{"formula": "monoclinic wolframite ScNbO4", "xc": "r2SCAN", "electron polaron level below the CBM [eV]": 1.18, "EST (electron) [eV]": 0.40}